Calculated properties

Crystal & Space group & Method & Mean Au–neighbor distance (3 nearest neighbors) [Å] \\
\hline
Y₄Ag₃AuTe₂ & Imm2, orthorhombic & GGA-PBEsol & 2.629 \\